Simulation summary

Crystal, Symmetry, Case, Method, Remark, Result
Nb5Mo4Al (1 1 0), P4/mmm, 4.6 Å film, r²SCAN+SOC, doubtful: it includes the strain energy of another functional's geometry, surface energy γ 2.5 J/m^2
LaRuIn, P-62m, "(10-10) surface, 19.3 Å film", DFT-r2SCAN, -, "near-Fermi-level density of states (DOS, window half-width ≈ 0.2 eV) 0.590 states/eV per atom"
PdAuCuSn2, -, "slab model of the (11-20) surface, about 9 Å thick (on the ordered crystal's own axes), with In for the outermost Sn", DFT-PBEsol, -, vacuum work function 4.5 eV
BaAg2Sb2 (1 1 0), P4/nmm, 9.5 Å film, DFT-PBEsol, -, vacuum work function 4.0 eV
stannite Cu2CdGeSe4, I-42m, -, DFT-PBEsol, -, volume per atom 23 Å³/atom
InB3P4, P-4m2, -, LDA+SOC, -, "near-Fermi-level density of states (DOS, window half-width ≈ 0.4 eV) 0.121 states/eV per atom"
Ni8Cu3, C2/m, "neutral point defect N_i, 33-atom cell, Ni-rich", DFT-r2SCAN, -, formation enthalpy 0.6 eV
RhCo3Al4, P4/mmm, "point defect Ni_Rh, 1 in 4", DFT-PBEsol, -, "near-Fermi-level density of states (DOS, window half-width ≈ 0.4 eV) 0.491 states/eV per atom; degree of spin polarisation around EF 4.20 %; net spin magnetic moment per cell 0.766 μ_B; largest local spin magnetic moment μ_spin 0.173 μ_B"
Cs4CdHgTe4, I222, -, DFT (LDA), -, calculated band-gap energy 1.5 eV
Rh6Al6SiGe2, R-3, -, DFT-r2SCAN, -, ΔEf -0.8 eV/atom
Mg2AuGa2, C2/m, "point defect Hg_Au, 1 in 6", DFT-PBEsol, -, substitutional energy 0.9 eV
Ag8Sn, I4/mmm, "Cu substituting for Ag (next to 10 Ag and 2 Sn), 1 in 24", DFT-r2SCAN, -, substitutional energy 0.4 eV
Mg3Hf2TiN6, C2/m, "(100) surface, 6.6 Å film", DFT-PBEsol, -, surface energy γ 1.2 J/m^2
La3IrPd2Sn3, P-62m, "(10-10) surface, 6.5 Å film", BEEF-vdW, -, "near-Fermi-level density of states (DOS, window half-width ≈ 0.2 eV) 0.670 states/eV per atom"
V3CrSe8, R-3m, -, rVV10, -, net spin moment 0.1 μ_B/atom
Hf2PtS3Se3, -, "neutral point defect v_S (site 1 of 3) in a sheet, 27-atom cell", HISS+SOC, -, conduction band minimum below the vacuum level 5.5 eV
Ag4SiGeSe2Te4, Cm, -, DFT-HSE06, -, volume per atom 29 Å³/atom
TiCoSi, P-62m, -, SevenNet-0 (machine-learned potential), -, volume per atom 13 Å³/atom
Pb4Se3Te (1 0 0), Imm2, 12.4 Å film, DFT-r2SCAN, -, conduction band minimum below the vacuum level 3.5 eV
Y3Al2, P4/mbm, "neutral point defect v_Y (6-fold site), 30-atom cell, Y-rich", rev-vdW-DF2, doubtful: it includes the strain energy of another functional's geometry, formation enthalpy 3.2 eV
Mg2YCu2Ge2 (11-20), R-3m, 10.5 Å film, DFT (LDA), -, "near-Fermi-level density of states (DOS, window half-width ≈ 0.2 eV) 0.330 states/eV per atom"
MgHg3S3Se, R3m, -, PET-MAD-S 1.6 (machine-learned potential), -, ΔEf -0.6 eV/atom
PdSi2P3, Imm2, "point defect S_P (next to 2 Pd and 2 Si), 1 in 15", DFT-r2SCAN, -, a 3.569 Å; lattice constant b 11.26 Å; length of lattice vector c 5.471 Å; avg. dopant–NN distance (4 neighbors) 2.311 Å; volume change per atom -0.002 %
LaAu2Ag2 (1 0 0), I4/mmm, 6.0 Å film, DFT-r2SCAN, -, vacuum work function 3.5 eV